{"compound": "Si: the Si(001) surface with 1 B, 4 P and 1 H added, structure 01337e", "method": "r2SCAN", "relative energy (starting structure = 0) [eV]": -0.62}